DFT results

With HSE06, we obtain for a Fe_Al center in GaAl₇N₈ (gallium aluminum nitride) [Cm, no. 8] (atomically ordered alloy, substitution at the 2a Wyckoff site, 4 neighbouring N atoms, average site–N distance 1.90 Å) (remark: this method missed its lab check on levels) a PL FWHM (300 K, hole capture, initial charge -1) of 0.59 eV.

Calculations on a Be_C center in zinc-blende silicon carbide with DD-RSH-CAM (remark: a charge may not be stable) yield a PL FWHM (300 K, hole capture, initial charge 0) of 0.45 eV.

Calculations on a Feᵢ center in 3C-gallium(III) phosphide with DD-RSH-CAM (remark: a lower state may be missing; a less sure level; this method missed its lab check on levels) yield a spectral width of the emission at room temperature (e⁻ capture, initial q = +2) of 0.22 eV.

With DD-RSH-CAM, we obtain for a Rh_Mo center in 2H-molybdenum(IV) sulfide a spectral width of the emission at room temperature (e⁻ capture, initial q = 0) of 0.19 eV.

With DD-RSH-CAM, we obtain for a N_O center in ferroelectric orthorhombic zirconium oxide (lattice site of multiplicity 4 and Wyckoff letter a, bonded to 3 Zr and 1 O, bond lengths averaging 2.23 Å) (remark: a charge may not be stable; this method missed its lab check on levels) a spectral width of the emission at room temperature (e⁻ capture, initial q = 0) of 0.71 eV.

Calculations on a Cr_Hf center in HZO [Cmmm, no. 65] with HSE06 (remark: this method missed its lab check on levels) yield a spectral width of the emission at room temperature (e⁻ capture, initial q = 0) of 0.72 eV.

With DD-RSH-CAM, we obtain for a Cᵢ center in rutile titania [P4₂/mnm, no. 136] (remark: a lower state may be missing; this method missed its lab check on levels) a PL FWHM (300 K, hole capture, initial charge +3) of 0.79 eV.

Calculations on a Cr_Al center in rhombohedral aluminum trifluoride with DD-RSH-CAM (remark: this method missed its lab check on levels) yield a PL FWHM (300 K, hole capture, initial charge -1) of 1.02 eV.

Calculations on a Si_Mo center in hexagonal molybdenum ditelluride with DD-RSH-CAM yield a PL FWHM (300 K, hole capture, initial charge -1) of 0.17 eV.

Calculations on a Cl_S center in 2H-tungsten disulphide [P6₃/mmc, no. 194] with HSE06 (remark: this method missed its lab check on levels) yield a PL FWHM (300 K, hole capture, initial charge 0) of 0.36 eV.

With DD-RSH-CAM, we obtain for a Ce_Hf center in monoclinic hafnium dioxide [P2₁/c, no. 14] (remark: not checked against measurements) a PL FWHM (300 K, hole capture, initial charge -1) of 0.74 eV.

Calculations on a Co_Mg center in magnesium aluminum oxide spinel with DD-RSH-CAM (remark: this method missed its lab check on levels) yield a spectral width of the emission at room temperature (e⁻ capture, initial q = +1) of 0.87 eV.